DFT results

PBEsol+DMFT predicts that PdCoNi4 (Pmmm) has a maximum PM-phase persistent d-shell moment of 1.351 μB, a largest unscreened (instantaneous) d-shell local moment of 1.792 μB and a QP mass enhancement of 2.739.

PBEsol+DMFT predicts that Co4FeNi8 (C2/m) (under an applied pressure of 4 GPa) has a maximum PM-phase persistent d-shell moment of 2.144 μB and a largest unscreened (instantaneous) d-shell local moment of 2.527 μB.

PBEsol+DMFT predicts that FeInZr2 (P4/mmm) has a maximum PM-phase persistent d-shell moment of 0.776 μB, a largest unscreened (instantaneous) d-shell local moment of 1.848 μB and a QP mass enhancement of 1.758.

PBEsol+DMFT gives Al2C2Cr3 (Cmmm) (constrained to the Cr3Al2B2 lattice) a maximum PM-phase persistent d-shell moment of 2.106 μB and a largest unscreened (instantaneous) d-shell local moment of 2.720 μB.